Calculated properties

crystal; symmetry; case; theory; result
MoPtSe4; P-6m2, hexagonal; -; LDA (VWN); density of states within about 0.2 eV of the Fermi level 0.548 states/eV per atom
LaYPd2; Amm2, orthorhombic; -; WC; "density of states within about 0.2 eV of the Fermi level 0.676 states/eV per atom; mean Fermi velocity 4.397 10⁵ m/s"
BaCoNiAs2; I-4m2; -; DFT-LDA; "density of states within about 0.2 eV of the Fermi level 1.018 states/eV per atom; spin polarisation near the Fermi level -13.65 %; largest spin moment on one atom 0.389 μB"
L12 TiNi3; -; -; MS1; "density of states within about 0.2 eV of the Fermi level 0.294 states/eV per atom; mean Fermi velocity 2.410 10⁵ m/s"
LaTi3; P-6m2, hexagonal; -; HSE06 hybrid DFT; density of states within about 0.2 eV of the Fermi level 0.828 states/eV per atom
Hf2Pb; I4/mmm, tetragonal; -; DFT (PBEsol); "density of states within about 0.2 eV of the Fermi level 0.488 states/eV per atom; mean Fermi velocity 3.598 10⁵ m/s"
CsC2; I4/mmm, tetragonal; -; DFT (PBEsol); "density of states within about 0.2 eV of the Fermi level 0.540 states/eV per atom; mean Fermi velocity 4.285 10⁵ m/s; Drude plasma energy (mean over directions) 3.205 eV; Drude plasma energy (in the basal plane) 0.460 eV; Drude plasma energy (along c) 5.514 eV; resistivity times mean free path, ρλ (mean over directions) 22.36 10⁻¹⁶ Ω m²"
NbO; Pm-3m, cubic; uniaxially strained by +1% along [111], zero transverse strain; DFT-LDA; "density of states within about 0.2 eV of the Fermi level 0.401 states/eV per atom; energy relative to the unstrained cell 1.453 meV/atom; uniaxial stress, positive in tension 4.148 GPa"
RhAl3; Pm-3n, cubic; -; HSE06 hybrid DFT; density of states within about 0.2 eV of the Fermi level 0.167 states/eV per atom
Pt2IrZn; Cmmm; -; rSCAN; "density of states within about 0.2 eV of the Fermi level 0.672 states/eV per atom; mean Fermi velocity 5.702 10⁵ m/s"
ZrNbBi; I4/mmm; -; TM; density of states within about 0.2 eV of the Fermi level 0.568 states/eV per atom
BaRhIrAl2; I-4m2, tetragonal; same cell size and shape as BaRhIrSn2; r²SCAN+rVV10+SOC; density of states within about 0.2 eV of the Fermi level 0.313 states/eV per atom
L12 TiIr3; Pm-3m, cubic; ε_biax = +2% in the (111) plane, all other strains zero; DFT (PBEsol); "density of states within about 0.2 eV of the Fermi level 0.718 states/eV per atom; mean Fermi velocity 4.630 10⁵ m/s; energy relative to the unstrained cell 27.06 meV/atom; mean in-plane stress, positive in tension 14.48 GPa"
HfZr3Ga4; Cm; -; SG4; density of states within about 0.2 eV of the Fermi level 0.574 states/eV per atom
Mg2Zr2Ag; I4/mmm; -; DFT (PBEsol); "density of states within about 0.2 eV of the Fermi level 0.627 states/eV per atom; shear modulus (Hill average) 34.74 GPa; Young's modulus (Hill average) 89.73 GPa; elastic constant C11 122.8 GPa; elastic constant C12 34.08 GPa; elastic constant C13 55.54 GPa"
Sn2CGe; P63mc; -; DFT (PBEsol); "density of states within about 0.2 eV of the Fermi level 0.235 states/eV per atom; shear modulus (Hill average) 32.74 GPa; Young's modulus (Hill average) 85.72 GPa; elastic constant C11 110.9 GPa; elastic constant C12 57.33 GPa; elastic constant C13 45.30 GPa"